Computed values

[r2SCAN+D4] α-MoO3 (Pnma): net moment = 0.00 μB per atom
[r2SCAN] lithium barium aluminum antimonide (LiBaAlSb2) (P3m1, #156): density = 4.56 g/cm³, energy above competing phases = 47 meV/atom, cohesive energy = 3.23 eV/atom
[r2SCAN+U] MnRhO4 (I41md): net moment = 0.33 μB per atom
[r2SCAN] LaSSe (P4bm, #100): shear modulus = 41 GPa, Young's modulus = 103 GPa
[PBEsol] magnesium niobium nitride (MgNb2N3) (P6_3/mcm, #193): density = 6.88 g/cm³, energy above competing phases = -117 meV/atom, states at Fermi level = 0.02 per eV per atom
[r2SCAN] gadolinium aluminum niobium oxide (GdAlNb2O6) (Ima2, #46): volume = 11.8 Å³ per atom
[r2SCANh] zinc beryllium nitride (ZnBe2N2) (I4/mmm, #139): electronic permittivity = 4.76, lowest optical vibration at Γ = 168 cm⁻¹, highest vibration at Γ, with the longitudinal shift = 1031 cm⁻¹
[r2SCAN] Ta3SiC (Cmcm): ratio of the second-greatest to the greatest of the three principal plasma energies = 0.71, share of sunlight that a flat surface absorbs = 43 %, transmittance of daylight through a film 200 nm thick = 0.00 %, plasmonic quality −ε1/ε2 at 555 nm = 0.00, reflectance at 555 nm = 50 %, contrast of the reflectance between polarisations at 555 nm = 4 points